Simulation summary

r2SCAN meta-GGA run on amorphous In-Zn oxide (In:Zn = 1:2), O atom (bonded to 4 Zn; 2.92 Å from the defect) at an O vacancy holding one H (charge -1; as H on metal; the missing O was bonded to 3 In and 2 Zn; nearest metals In at 1.8 Å, Zn at 2.1 Å, In at 2.3 Å, In at 2.8 Å and Zn at 2.9 Å) (remark: such values missed their lab check; a learned potential made the glass; it may ionize in a larger cell; metals trap two of the electrons, and in HSE06 such forms are almost never as stable as charge +1) finished: quadrupole coupling C_Q of ¹⁷O = 2.95 MHz, field-gradient asymmetry η = 0.33
LAK on r2SCAN geometries run on amorphous Ga-Zn oxide (Ga:Zn = 2:1), O atom (bonded to 2 Ga and 1 Zn; 3.02 Å from the defect) at an O vacancy with two H 3.4 and 5.8 Å away (charge +2; as one H on metal and a hydroxyl; the missing O was bonded to 2 Ga and 1 Zn; the metals nearest to the vacant site are Ga at 1.7 Å, Ga at 2.0 Å, Zn at 2.2 Å, Ga at 3.3 Å and Zn at 3.4 Å) (remark: such values missed their lab check; a learned potential made the glass; includes a lasting rearrangement of the glass) finished: quadrupole coupling C_Q of ¹⁷O = 4.56 MHz
HSE06 on r2SCAN geometries run on amorphous Ga-Zn-O with Ga:Zn = 5:1, O atom (bonded to 2 Ga and 1 Zn; 2.22 Å from the defect) at an O vacancy holding two H (charge 0; as two H on metals; the missing O was bonded to 3 Ga; nearest metals Ga at 1.7 Å, Ga at 1.9 Å, Ga at 2.1 Å, Zn at 2.9 Å and Ga at 3.0 Å) (remark: such values missed their lab check; a learned potential made the glass) finished: quadrupole coupling C_Q of ¹⁷O = 4.72 MHz
HSE06 on r2SCAN geometries run on amorphous mixed oxide of indium, gallium and zinc in the atomic proportions 2:3:1, O atom (bonded to 1 In and 2 Ga; 3.08 Å from the defect) at an O vacancy holding one H (charge -1; as H on metal; the missing O was bonded to 1 In, 2 Ga and 1 Zn; nearest metals Ga at 1.6 Å, Ga at 1.8 Å, Zn at 2.5 Å, In at 2.8 Å and Ga at 3.3 Å) (remark: such values missed their lab check; a learned potential made the glass; metals trap two of the electrons, and in HSE06 such forms are almost never as stable as charge +1) finished: quadrupole coupling C_Q of ¹⁷O = 5.84 MHz
HSE06 on r2SCAN geometries run on amorphous In-Ga-Zn oxide (In:Ga:Zn = 3:1:1), O atom (bonded to 1 In, 1 Ga and 2 Zn; 3.34 Å from the defect) at an O vacancy (charge +2; the missing O was bonded to 2 In and 2 Zn; nearest metals In at 2.0 Å, In at 2.2 Å, Zn at 2.6 Å, Zn at 2.9 Å and Zn at 3.1 Å) (remark: such values missed their lab check; a learned potential made the glass; includes a lasting rearrangement of the glass) finished: quadrupole coupling C_Q of ¹⁷O = -2.05 MHz
LAK on r2SCAN geometries run on amorphous In-Ga-O with In:Ga = 1:5, O atom (bonded to 3 Ga; 3.49 Å from the defect) at an O vacancy (charge 0; the missing O was bonded to 3 Ga; nearest metals Ga at 1.5 Å, Ga at 1.6 Å, Ga at 2.1 Å, Ga at 3.3 Å and Ga at 3.4 Å) (remark: such values missed their lab check; a learned potential made the glass) finished: quadrupole coupling C_Q of ¹⁷O = 4.47 MHz
HSE06 on r2SCAN geometries run on amorphous In-Ga-Zn oxide (In:Ga:Zn = 3:1:2), O atom (bonded to 2 In and 2 Zn; 3.37 Å from the defect) at interstitial H (charge -1; as a hydroxyl; nearest metals In at 2.5 Å, In at 2.6 Å, Zn at 2.6 Å, Zn at 2.7 Å and Zn at 2.7 Å) (remark: such values missed their lab check; a learned potential made the glass; metals trap two of the electrons, and in HSE06 such forms are almost never as stable as charge +1; includes a lasting rearrangement of the glass) finished: quadrupole coupling C_Q of ¹⁷O = -2.04 MHz
r2SCAN with semicore states run on amorphous In-Ga-O with In:Ga = 1:2, O atom (bonded to 1 In and 2 Ga at 1.83 to 2.09 Å), no defects, quench #4 (remark: such values missed their lab check; a learned potential made the glass) finished: quadrupole coupling C_Q of ¹⁷O = 4.85 MHz
r2SCAN meta-GGA run on amorphous mixed oxide of indium, gallium and zinc in the atomic proportions 3:2:1, O atom (bonded to 3 In and 1 Ga; 3.07 Å from the defect) at interstitial H (charge +1; as a hydroxyl; nearest metals Zn at 2.4 Å, Ga at 2.5 Å, Zn at 2.5 Å, In at 2.9 Å and In at 3.1 Å) (remark: such values missed their lab check; a learned potential made the glass) finished: quadrupole coupling C_Q of ¹⁷O = -2.67 MHz, field-gradient asymmetry η = 0.51
LAK on r2SCAN geometries run on amorphous In-Zn-O with In:Zn = 1:3, O atom (bonded to 1 In and 3 Zn; 3.63 Å from the defect) at interstitial H (charge +1; as a hydroxyl; nearest metals Zn at 2.2 Å, Zn at 2.5 Å, In at 2.7 Å, In at 2.8 Å and Zn at 2.8 Å) (remark: such values missed their lab check; a learned potential made the glass) finished: quadrupole coupling C_Q of ¹⁷O = 3.41 MHz
LAK on r2SCAN geometries run on amorphous In-Zn-O with In:Zn = 1:1, O atom (bonded to 2 In and 2 Zn; 2.87 Å from the defect) at an O vacancy (charge +2; the missing O was bonded to 2 In and 2 Zn; nearest metals Zn at 2.1 Å, Zn at 2.2 Å, In at 2.3 Å, In at 2.8 Å and In at 3.3 Å) (remark: such values missed their lab check; a learned potential made the glass) finished: quadrupole coupling C_Q of ¹⁷O = 2.26 MHz
LAK on r2SCAN geometries run on In2O3 (amorphous), O atom (bonded to 3 In at 2.00 to 2.12 Å), no defects, quench #5 (remark: such values missed their lab check; a learned potential made the glass) finished: quadrupole coupling C_Q of ¹⁷O = 5.35 MHz
HSE06 on r2SCAN geometries run on amorphous In-Ga-Zn oxide (In:Ga:Zn = 10:1:1), O atom (bonded to 3 In; 3.90 Å from the defect) at interstitial H (charge -1; as a hydroxyl; nearest metals In at 2.5 Å, In at 2.6 Å, In at 2.7 Å, In at 2.7 Å and In at 3.0 Å) (remark: such values missed their lab check; a learned potential made the glass; it may ionize in a larger cell; metals trap two of the electrons, and in HSE06 such forms are almost never as stable as charge +1; includes a lasting rearrangement of the glass) finished: quadrupole coupling C_Q of ¹⁷O = 5.50 MHz
r2SCAN meta-GGA run on amorphous In-Zn oxide (In:Zn = 2:1), O atom (of a hydroxyl; neighbours Zn at 1.98 Å (which has 5 O), Zn at 2.19 Å (5 O), In at 2.28 Å (4 O); H at 0.976 Å; 0.98 Å from the defect) at interstitial H (charge -1; as a hydroxyl; nearest metals Zn at 2.5 Å, Zn at 2.7 Å, In at 2.7 Å, In at 3.0 Å and In at 3.0 Å) (remark: such values missed their lab check; a learned potential made the glass; the structure isn't a minimum in HSE06; it may ionize in a larger cell; metals trap two of the electrons, and in HSE06 such forms are almost never as stable as charge +1; includes a lasting rearrangement of the glass) finished: quadrupole coupling C_Q of ¹⁷O = -5.71 MHz, field-gradient asymmetry η = 0.23
r2SCAN meta-GGA run on amorphous Ga-Zn-O with Ga:Zn = 1:5, O atom (bonded to 2 Ga and 1 Zn; 3.01 Å from the defect) at an O vacancy holding one H (charge -1; as H on metal; the missing O was bonded to 2 Ga and 1 Zn; nearest metals Ga at 1.4 Å, Ga at 1.6 Å, Zn at 1.7 Å, Zn at 3.2 Å and Zn at 3.3 Å) (remark: such values missed their lab check; a learned potential made the glass; it may ionize in a larger cell; metals trap two of the electrons, and in HSE06 such forms are almost never as stable as charge +1) finished: quadrupole coupling C_Q of ¹⁷O = 5.01 MHz, field-gradient asymmetry η = 0.68
r2SCAN meta-GGA run on amorphous mixed oxide of indium, gallium and zinc in the atomic proportions 1:3:6, O atom (bonded to 1 In, 1 Ga and 1 Zn; 3.67 Å from the defect) at an O vacancy (charge +2; the missing O was bonded to 3 In and 1 Zn; nearest metals Zn at 2.4 Å, In at 2.4 Å, In at 2.5 Å, In at 2.7 Å and In at 2.9 Å) (remark: such values missed their lab check; a learned potential made the glass; includes a lasting rearrangement of the glass) finished: quadrupole coupling C_Q of ¹⁷O = 4.95 MHz, field-gradient asymmetry η = 0.64
LAK on r2SCAN geometries run on amorphous mixed oxide of indium, gallium and zinc in the atomic proportions 5:1:3, O atom (bonded to 3 In and 1 Ga; 3.42 Å from the defect) at an O vacancy holding one H (charge -1; as H on metal; the missing O was bonded to 2 In and 2 Zn; nearest metals In at 1.6 Å, In at 2.0 Å, Zn at 2.1 Å, Zn at 3.2 Å and Zn at 3.5 Å) (remark: such values missed their lab check; a learned potential made the glass; metals trap two of the electrons, and in HSE06 such forms are almost never as stable as charge +1) finished: quadrupole coupling C_Q of ¹⁷O = -2.67 MHz
HSE06 on r2SCAN geometries run on amorphous Ga2O3, O atom (bonded to 3 Ga; 3.63 Å from the defect) (the higher in coupling of 2 such) at an O vacancy (charge +2; the missing O was bonded to 3 Ga; nearest metals Ga at 1.7 Å, Ga at 2.1 Å, Ga at 2.8 Å, Ga at 3.1 Å and Ga at 3.6 Å) (remark: such values missed their lab check; a learned potential made the glass; includes a lasting rearrangement of the glass) finished: quadrupole coupling C_Q of ¹⁷O = 6.58 MHz
r2SCAN with semicore states run on amorphous In-Zn-O with In:Zn = 5:1, O atom (bonded to 3 In at 2.12 to 2.16 Å), no defects, quench #3 (remark: such values missed their lab check; a learned potential made the glass) finished: quadrupole coupling C_Q of ¹⁷O = 2.59 MHz
r2SCAN with semicore states run on amorphous mixed oxide of indium, gallium and zinc in the atomic proportions 2:1:3, O atom (bonded to 2 In and 2 Zn at 1.97 to 2.28 Å), no defects, quench #5 (remark: such values missed their lab check; a learned potential made the glass) finished: quadrupole coupling C_Q of ¹⁷O = -3.37 MHz
HSE06 on r2SCAN geometries run on amorphous In-Ga-O with In:Ga = 3:1, O atom (bonded to 3 In; 1.50 Å from the defect) at an O vacancy holding two H (charge +2; as one H on metal and a hydroxyl; the missing O was bonded to 4 In; nearest metals In at 2.2 Å, In at 2.2 Å, In at 2.2 Å, In at 2.7 Å and In at 3.8 Å) (remark: such values missed their lab check; a learned potential made the glass) finished: quadrupole coupling C_Q of ¹⁷O = 4.53 MHz
r2SCAN meta-GGA run on amorphous mixed oxide of indium, gallium and zinc in the atomic proportions 1:4:1, O atom (bonded to 2 In and 1 Ga; to 3 In and 1 Ga without the defect; 2.58 Å from the defect) at interstitial H (charge -1; as a hydroxyl; nearest metals Ga at 2.5 Å, Zn at 2.7 Å, In at 2.7 Å, Ga at 3.0 Å and In at 3.0 Å) (remark: such values missed their lab check; a learned potential made the glass; it may ionize in a larger cell; metals trap two of the electrons, and in HSE06 such forms are almost never as stable as charge +1; includes a lasting rearrangement of the glass) finished: quadrupole coupling C_Q of ¹⁷O = 3.98 MHz, field-gradient asymmetry η = 0.27
HSE06 on r2SCAN geometries run on amorphous Ga-Zn-O with Ga:Zn = 1:1, O atom (bonded to 2 Ga and 1 Zn; 3.21 Å from the defect) at an O vacancy (charge +2; the missing O was bonded to 2 Ga and 1 Zn; nearest metals Ga at 2.7 Å, Ga at 3.2 Å, Ga at 3.3 Å, Zn at 3.4 Å and Ga at 3.5 Å) (remark: such values missed their lab check; a learned potential made the glass; includes a lasting rearrangement of the glass; the sign means little, as η is near 1) finished: quadrupole coupling C_Q of ¹⁷O = -5.23 MHz
HSE06 on r2SCAN geometries run on amorphous In-Ga-O with In:Ga = 2:1, O atom (bonded to 3 In and 1 Ga; 3.09 Å from the defect) at an O vacancy (charge 0; the missing O was bonded to 2 In and 1 Ga; nearest metals In at 1.6 Å, Ga at 1.7 Å, In at 2.6 Å, In at 3.3 Å and In at 3.6 Å) (remark: such values missed their lab check; a learned potential made the glass; the sign means little, as η is near 1) finished: quadrupole coupling C_Q of ¹⁷O = 2.25 MHz